When AlBr2 adsorbed on Al-terminated γ-TiAl(110) is calculated with rev-vdW-DF2, the minimum adsorbate–surface Al–Ti distance is 2.57 angstrom, the shortest Al(adsorbate)–Al(surface) bond length is 2.84 angstrom, the minimum adsorbate–surface Br–Al distance is 2.79 angstrom and the d_Al–Br of the adsorbed species is 2.42 angstrom.

We ran rev-vdW-DF2 on AlF2 adsorbed on Al-terminated Al3Ti(110) and found that its minimum adsorbate–surface Al–Ti distance is 2.63 angstrom, its shortest Al(adsorbate)–Al(surface) bond length is 2.77 angstrom, its minimum adsorbate–surface F–Al distance is 1.91 angstrom and its longest aluminum-fluorine bond length in the adsorbate is 1.84 angstrom.